compound	symmetry	system	method	remark	result
Hg3Be2Se3Te2	R3m, No. 160	external pressure of 4 GPa	GGA-PBEsol	-	volume per atom 21.0 Å^3/atom
Pb4Cd2Se3Te3	Cm, No. 8	-	r²SCAN	-	formation enthalpy -0.54 eV per atom
CH3F2NOS	P-1, No. 2	(100) in-plane biaxial strain of +1%	rVV10	-	calculated band gap 4.40 eV
GePt2S4Se2	P3m1, No. 156	with the lattice vectors of SnPt2S4Se2	HSE	-	calculated band gap 0.43 eV
MgAu5Ag2	I4/mmm, No. 139	-	PET-OMAD-S (machine-learned potential)	-	lowest optical-branch frequency at the BZ center (negative for an imaginary mode) 54.65 cm⁻¹
1T-HfS2	P-3m1, No. 164	-	HSE12	-	calculated minimum direct energy gap 3.123 eV; harmonic mean of the directional hole effective masses 0.788 m_e
In2Bi3Sb	P-6m2, No. 187	uniaxial strain ∥ [0001]: -4.5%	DFT-LDA	doubtful: the k-mesh, or the interpolation on it, may be too coarse	DOS near EF (about ±0.2 eV) 0.447 states/eV per atom; E_strain 24.69 meV/atom; σ (uniaxial, tension positive) -7.150 GPa
Mg2SbAs3	Cmc21, No. 36	external pressure of 2 GPa	WC	-	conduction-band effective mass 0.36 m_e
Zr3HfAl2C2	P-3m1, No. 164	-	r²SCAN	-	calculated band gap 0.00 eV
NbMo	Pm-3m, No. 221	uniaxial strain ∥ [110]: -3%	AM05	-	lowest optical-branch frequency at the BZ center (negative for an imaginary mode) 256.5 cm⁻¹
Cs2FeBrF6	I4/mmm, No. 139	↑↓↑↓ spin stacking of (110) planes	r²SCAN	-	crystal density 4.295 g cm⁻³; avg. NN distance rNN 2.192 angstrom
NbWFe2Co8	P-4m2, No. 115	(100) in-plane biaxial strain of +0.75%	CHGNet 0.3.0 (machine-learned potential)	-	volume per atom 12.0 Å^3/atom
Ag3Al5	Cm, No. 8	(001) in-plane biaxial strain of +2%	optPBE-vdW	-	calculated band gap 0.00 eV
NiPt4Ag3	P3m1, No. 156	-	GGA-PBEsol	-	formation enthalpy 0.07 eV per atom
Cd2AlIn3S8	R-3m, No. 166	-	DFT-LDA	doubtful: it includes the strain energy of another functional's geometry	formation enthalpy -0.82 eV per atom
SrO2	Pnma, No. 62	+1.6% equibiaxial strain in (001), other strain components zero	HSE	-	calculated band gap 4.32 eV
Cu2ZnGeTe3Se	Amm2	Cm order with 42% unlike pairs	BEEF-vdW	-	calculated band gap 0.00 eV
Bi2O2Te	I4/mmm, No. 139	-	HSE	-	volume per atom 20.1 Å^3/atom
Ti5Nb	Amm2, No. 38	uniaxially strained by -3% along [001], zero transverse strain	GGA-PBEsol	-	DOS near EF (about ±0.2 eV) 1.422 states/eV per atom; E_strain 9.639 meV/atom; σ (uniaxial, tension positive) -5.297 GPa
Mg2In4AlZnSn4	I222, No. 23	(010) in-plane biaxial strain of -1%	PET-MAD-S 1.6 (machine-learned potential)	-	volume per atom 24.5 Å^3/atom
SrBaTiVO6	F-43m, No. 216	with the lattice vectors of SrBaZrVO6	DFT-LDA	-	calculated band gap 0.00 eV
In4NAsBi2	P3m1, No. 156	-	SCAN	-	DOS near EF (about ±0.2 eV) 0.296 states/eV per atom
Nb3Ta7	C2/m, No. 12	with the lattice vectors of Nb3Mo7	TM	-	DOS near EF (about ±0.2 eV) 1.203 states/eV per atom
A15 Nb3In	-	uniaxial strain ∥ [110]: -0.75%	r²SCAN	-	DOS near EF (about ±0.2 eV) 1.429 states/eV per atom; E_strain -0.504 meV/atom; σ (uniaxial, tension positive) 0.949 GPa